Simulation summary

Compound, Space group, Theory, Theoretical VBM–CBM gap [eV]
CaTl2As2, P63/mmc, DFT-HSE06, 0.0